First-principles data

orthorhombic Ga8Rh3Dy3 (Immm, no. 71) / r²SCAN / nearest-neighbour bond length d(Rh–Ga) 2.53 Å / nearest-neighbour bond length d(Dy–Rh) 2.95 Å / nearest-neighbour bond length d(Dy–Ga) 3.02 Å
monoclinic Bi3Ni2Te (C2/m, no. 12) / r²SCAN / nearest-neighbour bond length d(Ni–Te) 2.57 Å / nearest-neighbour bond length d(Ni–Bi) 2.65 Å
tetragonal Pt2SrGeSi (P4/nmm, no. 129) / r²SCAN / nearest-neighbour bond length d(Pt–Si) 2.43 Å / nearest-neighbour bond length d(Pt–Ge) 2.56 Å / nearest-neighbour bond length d(Sr–Ge) 3.29 Å
tetragonal InPt2Zr2 (P42/mnm, no. 136) / r²SCAN / nearest-neighbour bond length d(Zr–Pt) 2.75 Å / nearest-neighbour bond length d(Pt–In) 2.95 Å